{"formula": "KBeSb", "sg": "P63/mmc", "xc": "HSE", "calculated electronic band gap [eV]": 1.4}
{"formula": "CsLiGeF6", "sg": "P312", "case": "+3% biaxial strain in the (0001) plane, other dimensions held", "xc": "optB88-vdW", "calculated direct band gap [eV]": 5.567}
{"formula": "monoclinic Sn₄S₃Se", "sg": "C2/m", "xc": "r²SCAN", "cell volume per atom [Å^3/atom]": 25}
{"formula": "cubic ZrAuIn", "sg": "F-43m", "xc": "GGA-PBEsol", "remark": "without LO-TO splitting", "ω_max(Γ) [cm-1]": 177}